Simulation summary

compound	space group	case	theory	remark	electron affinity χ [eV]
SrTeF6	C2/m	(100) surface, 4.5 Å film	TASK	-	1.5
RhNbO4	P2/c	(010)-oriented surface, 17.1 Å thick film	DFT-PBEsol	-	5.8
SrSO3	P21/m	(010) surface, 5.3 Å film	DFT-PBEsol	-	1.6
Cd2OS	Cmc2_1	(110)-oriented surface, 7.0 Å thick film	MS-B86bl	doubtful: the cells may differ in a second way, such as a distortion that only some of them made, so their differences needn't come from the stated change	4.3
HfZrSnSe6	R3	2D slab, layer count 2	DFT-PBEsol	-	5.7
Ba2MgF6	-	(100) surface slab, with a thickness of about 8 Å, orientation given in the ordered crystal's own axes	DFT-PBEsol	-	1.3
CaMg2S3	Immm	(010)-oriented surface, 10.8 Å thick film	DFT-PBEsol	-	2.1
SrO2 (strontium dioxide)	C2/c	(010)-oriented surface, 5.7 Å thick film	hybrid DFT (HSE06)	-	1.1
CdZn3S2Te2	P3m1	(11-20)-oriented surface, 4.1 Å thick film	HISS+SOC	-	2.9
VNICl3	-	S substituting for Cl (site 3 of 3) in a sheet, 5.56% S	optPBE-vdW	doubtful	6.3
BeCd2SeTe2	Imm2	(100)-oriented surface, 8.4 Å thick film	TASK	-	2.9
Pb3Sn2S4Se	I4mm	(110) surface, 11.7 Å film	DFT (LDA)	-	3.7
KLi2As	Pmmn	(010) surface, 9.9 Å film	hybrid DFT (HSE06)	-	1.8
MgHgZnS3	Imm2	(100)-oriented surface, 7.9 Å thick film	mTASK	-	3.2
Rb2LiVS4	Fddd	(010)-oriented surface, 16.3 Å thick film	hybrid DFT (HSE06)	-	3.5
Sn2PtSe6	C2/m	sheet, 2 layers	rVV10	-	5.1